| Crystal | Functional | Specific resistance [fΩ m²] |
|---|---|---|
| Σ3(112) grain boundary in Mo with S for its roomy atom and its tight atom taken out | LDA (SIESTA, on a learned potential's structure, single-ζ) | 1.186 |
| (10-11) grain boundary in ruthenium with sulfur occupying interstitial position 2 | LDA (SIESTA, on a learned potential's structure, single-ζ) | 0.6778 |
| S-doped Cu Σ11(113) grain boundary (substitution at the loose site) | LDA (SIESTA, on a learned potential's structure, single-ζ) | 1.054 |
| a (11-23) grain boundary in Ru, second form, with its tight atom taken out | LDA (CP2K, on a learned potential's structure) | 0.7597 |